Computed values

Formula, Symmetry, System, Method, Mean atomic volume [Å^3/atom]
PdV5, No. 123, -, OFR2, 13.4
GaInV4C2, No. 187, 1/1 superlattice, DFT (PBEsol), 12.3
Sn2Ag3Cu3, No. 11, 2/2 superlattice, PET-OMat-S (machine-learned potential), 17.1
Al3Ru2, No. 139, -, r2SCAN meta-GGA, 13.5